DFT results

The (001) surface of ScAlN2 (I41/amd) (8.4 Å film) was studied in PBEsol, where its EA equals 2.61 eV.
Within PBE+D3(BJ), a 2D slab of In2SSe2 (Cm) (1-layer slab) (remark: doubtful) is found to have an EA of 5.23 eV.
Within LDA, the (110) surface of cubic gallium nitride (slab thickness = 11.1 Å) is found to have an EA of 4.57 eV. As measured, GaN (P63mc) has an electron affinity of 4 eV.
A 2D slab of Mo3S4SeTe (Cm) (3L) was studied in r2SCAN+D3(BJ) (remark: doubtful), where its EA equals 3.87 eV.
A sheet of GaSe (P-6m2) (4 layers) was studied in PBE+D3(BJ), where its EA equals 4.08 eV. Experimentally, GaSe (phase not stated) has an electron affinity of 3.35 eV.
Within LDA, the (0001) surface of alpha-quartz silica (slab thickness = 7.3 Å) is found to have an EA of 5.22 eV. Experimentally, SiO2 (phase not stated) has an electron affinity of 0.9 eV.
A sheet of HfSSe was studied in r2SCAN, where its EA equals 4.96 eV.
The (11-20) surface of La3LuO6 (P3m1) (slab thickness = 5.8 Å) was studied in PBE, where its EA equals 1.38 eV.
Within HSEsol, the (11-20) surface of CuPt-ordered InP0.5As0.5 (R3m) (slab thickness = 8.6 Å) is found to have an EA of 3.91 eV.
The (11-20) surface of magnesium silicon nitride (MgSiN2) (R3m) (slab thickness = 4.6 Å) was studied in PBEsol, where its EA equals 3.78 eV.
Within TPSS, a 2D slab of HSnPO3 (Cc) (1-layer slab) is found to have an EA of 1.87 eV.
Within PBE0@PBE, a (001)-oriented film of aluminum nitride (AlN) (around 10 Å in thickness) is found to have an EA of 0.88 eV.
Within r2SCAN, the (100) surface of Pb6S3SeTe2 (C2/m) (slab thickness = 19.8 Å) is found to have an EA of 3.96 eV.
Within PBE+D3(BJ), the (11-20) surface of rhombohedral aluminum carbide (R-3m) (slab thickness = 6.6 Å) is found to have an EA of 3.22 eV.
Within PBEsol, a 2D slab of WSSe (remark: doubtful) is found to have an EA of 3.29 eV.
Within r2SCAN, the (11-20) surface of wurtzite cadmium telluride (P6_3mc) (slab thickness = 11.7 Å) is found to have an EA of 3.70 eV. In the lab, CdTe (zinc blende, F-43m) shows an electron affinity of 4.28 eV (300 K).
The (100) surface of ordered Sc0.6Al0.4N (C2/m) (slab thickness = 13.2 Å) was studied in r2SCAN, where its EA equals 2.90 eV.
Within PBE, the (11-20) surface of Li4CdP2 (R-3m) (slab thickness = 6.6 Å) is found to have an EA of 3.27 eV.
Within LDA, a 2D slab of indium monotelluride (InTe) (P6_3/mmc) (1-layer slab) is found to have an EA of 4.23 eV.
Within PBE, the (11-20) surface of trigonal lithium niobate (slab thickness = 7.8 Å) is found to have an EA of 4.12 eV. When LiNbO3 (R3c) is measured, the electron affinity is 1.5 eV.
Within PBEsol, the (11-20) surface of SrCaCu2Sb2 (P-3m1) (slab thickness = 6.8 Å) is found to have an EA of 3.72 eV.
Within PBE, the (010) surface of fergusonite LaNbO4 (C2/c) (17.1 Å film) is found to have an EA of 3.11 eV.
The (11-20) surface of GaBN2 (P3m1) (7.2 Å film) was studied in r2SCAN, where its EA equals 3.00 eV.
A sheet of TlI (Cmcm) (2 layers) was studied in HSE06@PBE, where its EA equals 2.63 eV. Measurements on TlI (Cmcm) find an electron affinity of 3 eV.